Calculated properties

A surface Pt atom (bonded to 9 Pt, and to Ti of the adsorbate; 0.1 Å above the adsorbate-free surface's top heavy atom) beside the adsorbed product of the step TiCl4 → TiCl3* + Cl* on bare Pt(111) (coverage 0.94 per nm²) was studied in RPBE ΔSCF on r2SCAN+rVV10 geometries (remark: its lab check passed, but had no case like this; the program warned about the relaxation's electronic state; the product may have lower forms), where its EB(Pt 4f7/2) (EF = 0, calibrated to one experimental line) equals 71.54 eV and its ΔEB(Pt 4f7/2) relative to the substrate line equals 0.48 eV.